formula & space group & case & theory & remark & work function [eV] \\
\hline
Mg2Ir3Zn3 & Amm2 & (010) slab, d_slab = 11.8 Å & r²SCAN & - & 4.52 \\
Cs2VCl4Br2 & I4/mmm & (101) surface, 11.9 Å film & LDA & - & 5.40 \\
BaPd2Al & Pmmn & (100) surface, 6.5 Å film & MS-PBEl & - & 3.07 \\
Ti5AlPb2 & I4/mcm & (101) slab, d_slab = 6.9 Å & PBEsol & - & 3.81 \\
MgNiP & P4/nmm & (100) slab, d_slab = 5.6 Å & PBEsol & - & 4.23 \\
Rb2PtTe2 & Immm & (100) surface, 8.0 Å film & HISS+SOC & - & 3.38 \\
LaYAgZn & F-43m & (110) surface, 15.5 Å film & r2SCAN+SOC & - & 3.16 \\
HfMoGe & Pnma & (001) slab, d_slab = 4.1 Å & optB86b-vdW & - & 4.52 \\
HfTi2VO8 & - & (001) thin film, ~10 Å thick, indexed on the ordered crystal's axes, outermost O replaced by Se & PBEsol & - & 5.44 \\
Y2SbTe & P4/mmm & (110) slab, d_slab = 12.2 Å & LDA & doubtful & 3.39 \\
AuCu2 & I41/amd & (001) surface, 11.5 Å film & r²SCAN & - & 4.82 \\
RhCu5 & - & (010) thin film, thickness t ≈ 7 Å & HSE06 & - & 4.59 \\
La6SbTe3S2 & C2/m & (010) surface, 13.0 Å film & r²SCAN & - & 2.33 \\
TaMn2S6 & C2/m & ultrathin sheet, 2-layer & rVV10 & - & 5.58 \\
HfZr2Ru3 & P-3m1 & (10-10) slab, d_slab = 7.9 Å & r²SCAN & - & 3.53 \\
ordered W0.5Mo0.5Ge2 & Cmmm & (010) slab, d_slab = 4.1 Å & HSE06 & doubtful & 4.54 \\